Formula	Symmetry	Functional	Result
CsLu2Cu3Se5	Cmcm	r²SCAN shifted to the HSE06 gap	static index of refraction (electronic only) 2.70; electronic part of the relative permittivity (ε_el) 7.28; n at 589 nm 3.00; birefringence in the long-wavelength limit 0.116; refractive-index anisotropy at 589 nm 0.178; direct absorption onset at α = 1 μm⁻¹ 2.44 eV
Ba2Mg(PO4)2	P21/c	r2SCAN meta-GGA	d_NN(P–O) 1.52 Å; d_NN(Mg–O) 2.04 Å; d_NN(Ba–O) 2.64 Å
Mn2Sb3	R-3c	r2SCAN meta-GGA	DOS at the Fermi level (SOC included) 0.41 per eV per atom
Ti3PtO	I4/mcm	r2SCAN meta-GGA	plasma frequency 3.05 eV; √⟨v_F²⟩ 2.64 ×10⁵ m/s; resistivity–mean free path product (ρλ) 15.4 ×10⁻¹⁶ Ω m²; smallest principal plasma frequency 2.56 eV; ħω_p (max) 3.85 eV; resistivity scaling figure of merit ρλ for the best axis 10.5 ×10⁻¹⁶ Ω m²